Simulation summary

At the transition-state theory on RPBE//r²SCAN+rVV10 level, the etch step (*O)Si(OH)3 + HF(g) → *OH + SiF(OH)3(g) (HF breaking the last Si-O back bond; once the site has reacted with 1 H2O) on α-quartz SiO2(0001) with 9.7 geminal silanols per nm² (1.44 nm² cell) (remark: r2SCAN+rVV10 missed its lab check on barriers) shows a log10 of the rate of crossing the barrier in s⁻¹ (from the gas at 1 Torr, per free site, 25 °C) of -21.3, a log10 of the rate of crossing the barrier in s⁻¹ (from the gas at 1 Torr, per free site, 250 °C) of -11.2 and a log10 of the rate of crossing the barrier in s⁻¹ (from the gas at 1 Torr, per free site, 600 °C) of -5.8. At the r²SCAN with semicore states level, a Zn atom (bonded to 4 O at 1.87 to 2.05 Å) in low-density non-crystalline InGaZnO<sub>4</sub> (mass density 4.75 g/cm³) (quenched structure 5, no defects) (remark: such values missed their lab check; a learned potential made the glass) shows a quadrupole coupling C_Q of ⁶⁷Zn of 27.6 MHz. According to HSE06 ΔSCF, a Ga atom (bonded to 3 O at 1.88 to 1.94 Å and 1 N at 1.90 Å; bonded to the added N; at the interface) at an O vacancy with 2 N in place of 2 O beside it (charge 0; 1.1 Å into the amorphous InGaZn4O7 from the interface) in a stack of HfO<sub>2</sub> on InGaZn<sub>4</sub>O<sub>7</sub> (both amorphous) (remark: atoms' shifts narrowly missed their lab check; one small model of the interface; includes a wider rearrangement of the stack) has a core-level Ga 2p binding-energy shift (relative to the mean line inside the amorphous InGaZn4O7 without the defect) of -0.66 eV. According to one-shot HSE06 on r²SCAN+rVV10 orbitals and geometries, a free-standing (0001) film of 4 cation layers cut from layered hexagonal (P63/mmc) GaN (indices in the a, b, c = 3.3, 3.3, 4.7 Å setting, adsorbate-free) (remark: not checked against measurements) has a surface energy (mean of both faces) of 0.3 J/m², an energy relative to the bulk wurtzite (P63mc) phase of 588.8 meV per cation and an energy of the crystal that it was cut from relative to the bulk wurtzite (P63mc) phase of 494.8 meV per cation. According to DFT (r2SCAN), polar orthorhombic (Pca21) Hf0.5Zr0.5O2 with Ce on 6.25% of the cation sites ((111) film at -3% biaxial strain, one quasi-random Hf15Zr15Ce2O64 cell) (remark: not checked against measurements) has a lattice constant a of 5.209 Å, a lattice constant b of 5.035 Å and a lattice constant c of 5.071 Å. According to PBEsol on HSE06 geometries, the model's 69 O atoms bonded to three Al in the amorphous Al2O3 in a stack of Al<sub>2</sub>O<sub>3</sub> on In<sub>0.5</sub>Ga<sub>0.5</sub>As(001) (As-term.) (remark: atoms' shifts narrowly missed their lab check; one small model of the interface; the alloy is an ordered stand-in) has a mean initial-state O 1s binding-energy shift (relative to the mean line inside the amorphous Al2O3) of -0.02 eV, a lowest initial-state O 1s binding-energy shift (relative to the mean line inside the amorphous Al2O3) of -1.07 eV and a highest initial-state O 1s binding-energy shift (relative to the mean line inside the amorphous Al2O3) of 0.76 eV. According to DFT (r2SCAN), normal Si-O bond near the interface of a-La<sub>2</sub>O<sub>3</sub> on a-SiO<sub>2</sub> (2.7 Å into the amorphous SiO2 from interface 1, total charge 0, reaction: Si-O + H2O → Si-OH + H-O) (remark: one path at one site in one model; not checked against measurements) has an energy of the initial state relative to the neutral site alone and H2O in the gas of 0.64 eV and an energy of the final state relative to the neutral site alone and H2O in the gas of -0.95 eV. At the hybrid DFT (HSE06) level, Cr<sub>Hf</sub> in HfO<sub>2</sub> (space group P4<sub>2</sub>/nmc) (remark: less sure for a partly filled d or f shell; the host's gap may be too narrow; this method missed its lab check) shows a transition level above valence band (0/-1) of 2.17 eV, a transition level below conduction band (0/-1) of 4.14 eV, a transition level above valence band (-1/-2) of 4.17 eV and a transition level below conduction band (-1/-2) of 2.15 eV.